Computed values

When intact adsorbed hexafluorobutadiene on hydroxylated (-111) surface of monoclinic HfO2 with 2.3 terminal and 2.3 bridging OH groups per nm² (adsorbate coverage of 0.76 per nm²) is calculated with r2SCAN on r2SCAN+rVV10 geometries (remark: a bond of the surface opens), the adsorbate-induced vacuum level shift relative to the adsorbate-free surface is 0.60 eV. When the adsorbed product of the step O-Hf(NEtMe)3* + H2O → O-Hf(NEtMe)2(OH)* + HNEtMe (earlier: Hf(NEtMe)4 binds at O-H and loses NEtMe as HNEtMe) on α-cristobalite SiO2(101) with 4.9 single silanols per nm² (coverage 0.61 per nm²) is calculated with r2SCAN on r2SCAN+rVV10 geometries (remark: the product may have lower forms), the adsorbate-induced vacuum level shift relative to the adsorbate-free surface is -0.28 eV. When intact adsorbed H2O on bare Si(100) p(2×2) surface with tilted dimers (adsorbate coverage of 0.85 per nm²) is calculated with r2SCAN on r2SCAN+rVV10 geometries, the adsorbate-induced vacuum level shift relative to the adsorbate-free surface is -0.61 eV. When intact adsorbed AlMe2F on hydroxylated (0001) surface of α-Al2O3 with a bridging OH density of 15.3 nm⁻² (adsorbate coverage of 0.73 per nm²) is calculated with r2SCAN on r2SCAN+rVV10 geometries, the adsorbate-induced vacuum level shift relative to the adsorbate-free surface is 0.78 eV. We ran r2SCAN on r2SCAN+rVV10 geometries on reacted GaMe3 (split into Ga (on N) and 3 × CH3 (on Si)) on adsorbate-free β-Si3N4(0001) (adsorbate coverage of 0.67 per nm²) (remark: the surface is metastable, as it has a lower form; other products may be lower) and found that its adsorbate-induced vacuum level shift relative to the adsorbate-free surface is -0.50 eV.